Computed values

* diamond cubic Si (Fd-3m), Sn on Si's site next to interstitial Fe, charge +1, spin 3/2, about C2v symmetry, nucleus: Si with 4 Si at 2.34 to 2.41 Å and 1 Fe at 2.77 Å, 2.77 Å from the atom with the most spin, mean of 4 alike: r²SCAN on HSE06 geometries (remark: the isotropic part lacks core polarization) isotropic HFCC of ²⁹Si -4.54 MHz, b(²⁹Si) (A∥ = a + 2b) -0.40 MHz
* β-Si₃N₄, N-on-Si antisite defect, charge 0, spin 1/2, about C1 symmetry, nucleus: Si with 4 N at 1.71 to 1.79 Å, 2.8 Å from the atom with the most spin: PBEsol on HSE06 geometries (remark: the isotropic part lacks core polarization) isotropic HFCC of ²⁹Si -17.3 MHz, b(²⁹Si) (A∥ = a + 2b) -1.62 MHz
* alpha-quartz SiO2 (P3221), vacancy of O next to a vacancy of Si, charge -1, spin 1/2, about C1 symmetry, nucleus: Si with 4 O at 1.60 to 1.62 Å, 6.52 Å from the atom with the most spin: DD-PBE0 on HSE06 geometries (remark: the isotropic part lacks core polarization) isotropic HFCC of ²⁹Si -1.09 MHz, b(²⁹Si) (A∥ = a + 2b) -0.37 MHz
* 4H-SiC (P63mc), vacancy of Si next to interstitial F, 4H polytype, charge 0, spin 3/2, on the hexagonal site of Si, about Cs symmetry, nucleus: Si with 4 C at 1.84 to 1.89 Å, 1.84 Å from the atom with the most spin, mean of 5 alike: r²SCAN on HSE06 geometries (remark: a state with opposed spins is lower; not HSE06's ground state; the isotropic part lacks core polarization) isotropic HFCC of ²⁹Si 11.6 MHz, b(²⁹Si) (A∥ = a + 2b) 0.14 MHz